| Crystal | Space group | Theory | Remark | B0 [GPa] |
|---|---|---|---|---|
| Mg2ZrS3O | Cm | GGA-PBEsol | - | 26 |
| ordered LiTlS0.5Te0.5Se | P1 | GGA-PBEsol | - | 30 |
| KGeO6I | P312 | optB88-vdW | - | 57 |
| ScAl2Si | Cmcm | PET-MAD-S 1.6 (machine-learned potential) | - | 90 |
| lanthanum scandium indium telluride (LaSc2In3Te6) | Cm | GGA-PBEsol | - | 33 |
| In2Al4Se5S | Cm | PET-OMat-S+D3(BJ) (machine-learned potential) | - | 24 |
| nickel silicide (Ni2Si3) | P63/mmc | PET-OMAD-S (machine-learned potential) | - | 162 |
| barium nickel silicide (BaNi2Si) | Pmmn | GGA-PBEsol | - | 70 |
| LuSc2AlN4 | R3m | GGA-PBEsol | - | 212 |
| scandium cobalt iridium boride (ScCoIr2B2) | Cccm | HSE | - | 266 |
| ordered Hf0.75Zr0.25O2 | P2/m | GGA-PBEsol | - | 219 |
| SrRhGeSi2 | I4mm | PET-OMat-S (machine-learned potential) | - | 87 |
| Sr2Ca2Mg2P2BiSb | Cm | GGA-PBEsol | - | 41 |
| iridium zinc germanide (Ir2ZnGe) | P4/mmm | SevenNet-0 (machine-learned potential) | - | 181 |
| RaSnF6 | R-3 | GGA-PBEsol | - | 33 |
| ordered In0.2Al0.8As0.8Sb0.2 | R3m | GGA-PBEsol | - | 64 |
| intermetallic CuAu2In | P4/mmm | PET-OMAD-S (machine-learned potential) | - | 124 |
| intermetallic Fe2Pd4CuPt | Cmmm | EAM (force field) | - | 178 |
| MgHg3S2Te2 | R3m | PET-OMAD-S (machine-learned potential) | - | 46 |
| In5P3As2 | Imm2 | GFN1-xTB (tight binding) | - | 61 |
| W3NbGeSi7 | P4mm | PET-MAD-S 1.6 (machine-learned potential) | - | 188 |
| strontium calcium gold nitride (SrCa2AuN) | P4/mmm | PET-OMAD-S (machine-learned potential) | - | 52 |
| intermetallic Y2CdCu3 | P4mm | PET-OMat-S (machine-learned potential) | - | 71 |
| MgHgSn2As4 | I-4 | PET-OMat-S (machine-learned potential) | - | 45 |
| RbNa2BN2 | I4/mmm | PET-OMAD-S (machine-learned potential) | - | 42 |
| Cu2CdSnS2Se2 | C2 | PET-OMat-S (machine-learned potential) | - | 57 |
| ScZnGa5 | P4/mmm | GGA-PBEsol | - | 70 |
| Mg2OsRuO8 | P2 | MACE-MPA-0 (machine-learned potential) | - | 113 |
| Pt4Ni6LiAu | I4/mmm | r²SCAN | doubtful | 186 |
| lithium barium aluminum antimonide (LiBaAlSb2) | I-4m2 | PET-OMat-S (machine-learned potential) | - | 36 |
| ordered Cs0.75Rb0.25O | C2 | GGA-PBEsol | - | 29 |
| intermetallic Ta2Pd | P4/nmm | PET-MAD-S 1.6 (machine-learned potential) | - | 166 |